Crystal & Space group & Method & Heat of formation [eV atom⁻¹] & expt. \\
\hline
SiP & P4/m & DFT-r2SCAN & -0.2 & SiP (Cmc21): formation enthalpy = -62 kJ/mol (298 K, relative to white phosphorus) \\
CuO & P4_2/mmc & r²SCAN+U+rVV10 & -0.8 & CuO (C2/c): formation enthalpy = -162 kJ/mol (single crystal, 298.15 K) \\
Ba2CaH6 & P-3m1 & r²SCAN+rVV10 & -0.6 & - \\
Sm3ReO8 & P2_1/c & DFT-r2SCAN & -3.1 & - \\
La4O4NF & P2/m & DFT-r2SCAN & -3.4 & - \\
CuMg2AlTe4 & I-42m & r²SCAN+rVV10 & -0.7 & - \\
CeCuZn7Co15S32 & R3m & DFT-r2SCAN & -0.7 & - \\
Pt5SiSb & P4/mmm & DFT-r2SCAN & -0.4 & - \\
Hg4Hf5N4 & P-6m2 & DFT-r2SCAN & -1.2 & - \\
Sc5Se6S2 & P2_1 & r²SCAN+rVV10 & -1.9 & - \\
Dy10TiSi9O34 & Cm & DFT-r2SCAN & -3.5 & - \\
BaTa16Re6Sb4 & P4/mmm & r²SCAN+rVV10 & -0.3 & - \\